DFT results

Task: estimate the DFT-r2SCAN result for full-Heusler AlFeCo2.
Answer: bulk modulus 204 GPa

Task: estimate the DFT-r2SCAN result for Ag2SrSiS4 [I-42m, no. 121].
Answer: density 4.35 g/cm³, energy above competing phases -13 meV/atom and cohesive energy 4.02 eV/atom
In the lab, it shows a density of 4.379 g/cm³ (tetragonal, X-ray density).

Task: estimate the r²SCAN+rVV10 result for the Sc2TeSe2(0 1 1) surface [Immm, no. 71].
Answer: surface energy 0.46 J/m2

Task: estimate the DFT-HSE06 result for LaGd7Nb8O32 [C2].
Answer: theoretical band gap 5.24 eV